Calculated properties

- Pnma LaYO3(001) on R-3m B6As(10-11): r2SCAN+rVV10 with HSE06 band edges VBO (film relative to the substrate) -1.37 eV, CBO (film relative to the substrate) 1.59 eV
- Ti₃Al(101̄0) (P6₃/mmc) deposited on CuSbS₂(001) (Pnma): r2SCAN+rVV10 with HSE06 band edges (remark: this method failed a lab check: a barrier's change between two metals on one substrate) Schottky barrier to the conduction band 0.83 eV, Schottky barrier to the valence band 0.81 eV